HSE06 gives a neutral Ti-site vacancy (VTi) in TiRu₂IrCo₄ intermetallic (C2/m, No. 12) (32-atom supercell, elemental reference states) (remark: doubtful: it includes the strain energy of another functional's geometry) a defect formation enthalpy ΔH_f of -12.77 eV.